Ti2NiN in Cmcm by r2SCAN meta-GGA => spectral position of the reflectivity minimum 660 nm, reflectance at the dip 51 %
SrLaAg2 in Fm-3m by r2SCAN meta-GGA => spectral position of the reflectivity minimum 530 nm, reflectance at the dip 31 %
YPd5Al2 in I4/mmm by r2SCAN meta-GGA => spectral position of the reflectivity minimum 580 nm, reflectance at the dip 45 %
InIr₂Mg₂ in P4/mbm by r2SCAN meta-GGA => spectral position of the reflectivity minimum 410 nm, reflectance at the dip 43 %
Al₂GaZn₅ in Pbam by r2SCAN meta-GGA => spectral position of the reflectivity minimum 580 nm, reflectance at the dip 77 %
Ti6NbZn in P4/mmm by r2SCAN meta-GGA => spectral position of the reflectivity minimum 440 nm, reflectance at the dip 48 %
Ir₂PtSc₃ in P4/mmm by r2SCAN meta-GGA => spectral position of the reflectivity minimum 400 nm, reflectance at the dip 29 %
Ag₂AuZn₅ in I4/mmm by r2SCAN meta-GGA => spectral position of the reflectivity minimum 420 nm, reflectance at the dip 66 %